SCAN gives CSi5 (I-4m2) (remark: doubtful) a density of electronic states g(E) within roughly 0.2 eV on either side of the Fermi level of 0.030 states/eV per atom.
As measured, Au (Fm-3m) has a shear modulus of 28.5 GPa (fcc), a Young's modulus of 81 GPa (fcc), a C11 of 192.3 GPa (fcc, 300 K) and a C12 of 163.8 GPa (fcc, single crystal, 298 K, adiabatic). PBE predicts that fcc gold has a density of electronic states g(E) within roughly 0.2 eV on either side of the Fermi level of 0.294 states/eV per atom, a mean carrier speed at the Fermi energy of 13.12 10⁵ m/s, a Voigt–Reuss–Hill shear modulus of 20.73 GPa, an E_VRH of 59.37 GPa, a C11 of 162.1 GPa and a C12 of 138.5 GPa.
PBE gives molybdenum phosphide (MoP) (P-6m2) a density of electronic states g(E) within roughly 0.2 eV on either side of the Fermi level of 0.404 states/eV per atom, a mean carrier speed at the Fermi energy of 6.031 10⁵ m/s, an unscreened plasma energy averaged over polarisation directions of 5.389 eV, a free-carrier plasma energy in the ab plane of 5.095 eV, a c-axis Drude plasma frequency of 5.934 eV and a bulk resistivity × MFP, directional mean of 11.26 10⁻¹⁶ Ω m².
r2SCAN+SOC gives the lutetium bromide LuBr2 (Fm-3m) a density of electronic states g(E) within roughly 0.2 eV on either side of the Fermi level of 0.960 states/eV per atom, a mean carrier speed at the Fermi energy of 3.044 10⁵ m/s, an unscreened plasma energy averaged over polarisation directions of 3.628 eV and a bulk resistivity × MFP, directional mean of 14.78 10⁻¹⁶ Ω m².